DFT results

[r2SCAN+rVV10] tetragonal PbTiO₃(100)/cubic GaAs(100) interface, fit 2: work of separation = 1.25 J/m², shortest interatomic distance across the interface = 1.88 Å, dipole-induced potential shift at the interface = -0.431 eV
[r2SCAN+rVV10] Pm-3m PrCd(100) on I-42d ZnSnAs2(100) (remark: this method failed a lab check: work of separation): work of separation = 2.50 J/m²
[r2SCAN+rVV10] rhombohedral Ni₃S₂(101̄1)/tetragonal BaO₂(110) interface (remark: this method failed a lab check: work of separation): work of separation = 0.636 J/m²
[r2SCAN+rVV10] R-3m NaInSe2(10-14) on I-42d CdSiAs2(110): work of separation = 0.573 J/m², shortest interatomic distance across the interface = 2.34 Å, dipole-induced potential shift at the interface = -1.06 eV